Formula  Space group  Case  Theory  Result
ordered MgSn0.5Si0.5O3  R3  same cell size and shape as Mg2GeSiO6  DFT-PBE  mean nearest-neighbour (NN) spacing 1.858 angstrom; mean Sn-site bond distance (CN = 6) 2.049 angstrom
ordered Sc0.5Ga0.5N  R-3m  same cell size and shape as ScInN2  DFT-PBE  mean nearest-neighbour (NN) spacing 2.296 angstrom; mean Ga-site bond distance (CN = 6) 2.288 angstrom
Na2Mn2AsSb  P4mm  +2.4% uniaxial strain along [110], other dimensions held  DFT-PBEsol  mean nearest-neighbour (NN) spacing 2.743 angstrom; distance from sodium to the closest atom in its first coordination shell 3.111 angstrom; maximum distance from Na to its first-shell neighbors 3.701 angstrom
Mg3Cd3SeTe5  P3m1  +4.5% shear strain between [11-20] and [1-100]  DFT-PBE  mean nearest-neighbour (NN) spacing 2.785 angstrom; distance from cadmium to the closest atom in its first coordination shell 2.691 angstrom; maximum distance from Cd to its first-shell neighbors 2.868 angstrom
HfSi5N8  R-3m  same cell size and shape as GeSi5N8  DFT-PBEsol  mean nearest-neighbour (NN) spacing 1.798 angstrom; mean Hf-site bond distance (CN = 6) 2.039 angstrom
CsCl-type lithium auride  Pm-3m  sheared by +3% between the [001] and [110] axes  DFT-PBEsol  mean nearest-neighbour (NN) spacing 2.635 angstrom; distance from lithium to the closest atom in its first coordination shell 2.635 angstrom; maximum distance from Li to its first-shell neighbors 2.711 angstrom
Pt4Bi7Sb  R3  sheared by +3.6% between the [1-100] and [11-20] axes  DFT-PBE  mean nearest-neighbour (NN) spacing 2.779 angstrom; distance from platinum to the closest atom in its first coordination shell 2.710 angstrom; maximum distance from Pt to its first-shell neighbors 2.897 angstrom
Hg2Zn4Se3Te3  P3m1  sheared by +4.5% between the [11-20] and [0001] axes  DFT-PBEsol  mean nearest-neighbour (NN) spacing 2.535 angstrom; distance from zinc to the closest atom in its first coordination shell 2.433 angstrom; maximum distance from Zn to its first-shell neighbors 2.634 angstrom